Simulation summary

With PBEsol on r2SCAN+rVV10 geometries, we obtain for a freestanding (001)-oriented brookite (Pbca) TiO2 film 6 cation layers thick (indices for (a, b, c) = (9.2, 5.4, 5.1) Å, 5 H2O(ads) per 50 Å² on each side) (remark: not checked against measurements; some molecules are loosely bound and turn easily; sensitive to the arrangement of H) a magnitude of the difference between its faces' vacuum levels of 0.76 eV.

Calculations on a β-Ga2O3(-201) slab in vacuum (6 cation layers, bulk space group C2/m) (indexed with a = 12.2 Å, b = 3.0 Å, c = 5.8 Å, (2×1) slab, each surface with 2 adsorbed NH3 per 45 Å²) with r2SCAN on r2SCAN+rVV10 geometries (remark: not checked against measurements; sensitive to the arrangement of H) yield a magnitude of the difference between its faces' vacuum levels of 0.01 eV.

With r2SCAN+rVV10, we obtain for a free-standing (110) slab of tetragonal (P42/nmc) ZrO2 with 4 cation layers (indices for (a, b, c) = (3.6, 3.6, 5.2) Å, 2 H2O(ads) per 26 Å² on each side) (remark: not checked against measurements; sensitive to the arrangement of H) a magnitude of the difference between its faces' vacuum levels of 0.01 eV.

Calculations on a freestanding Hf0.5Zr0.5O2 membrane with (010) faces and 6 cation layers, derived from the monoclinic P21/c polymorph (Hf and Zr alternating plane by plane, 2 surface O swapped one-for-one for NH on each side of a cell of area 27 Å²) with r2SCAN on r2SCAN+rVV10 geometries (remark: not checked against measurements; sensitive to the arrangement of H) yield a magnitude of the difference between its faces' vacuum levels of 0.01 eV.

Calculations on a freestanding HfO2 membrane with (-111) faces and 2 cation layers, derived from the monoclinic P21/c polymorph (each surface carrying 4 added H2O per 44 Å²) with r2SCAN on r2SCAN+rVV10 geometries (remark: not checked against measurements; some molecules are loosely bound and turn easily; sensitive to the arrangement of H) yield a magnitude of the difference between its faces' vacuum levels of 0.00 eV.

Calculations on a freestanding GaN thin film with (10-10) orientation and 6 cation layers derived from the wurtzite structure (P63mc) (1 adsorbed H2O per face in a 2×1 cell (33 Å²)) with PBEsol on r2SCAN+rVV10 geometries (remark: not checked against measurements; sensitive to the arrangement of H) yield a magnitude of the difference between its faces' vacuum levels of 0.00 eV.

With r2SCAN on r2SCAN+rVV10 geometries, we obtain for a free-standing (100) film of 8 cation layers cut from rock salt (Fm-3m) MgO (2×2 cell, with 1 H2O taken up on each face per 35 Å² cell) (remark: not checked against measurements; sensitive to the arrangement of H) a magnitude of the difference between its faces' vacuum levels of 0.00 eV.

With r2SCAN+rVV10, we obtain for a theta-Al2O3 (100) slab model (space group C2/m, 6 cation layers, no substrate) (indexed with a = 11.8 Å, b = 2.9 Å, c = 5.6 Å, (2×1) slab, each surface with 2 adsorbed NH3 per 33 Å²) (remark: not checked against measurements; some molecules are loosely bound and turn easily; sensitive to the arrangement of H) a magnitude of the difference between its faces' vacuum levels of 0.00 eV and a change in ionisation energy from the bare film (from the bulk band edge, mean of both faces) of -2.06 eV.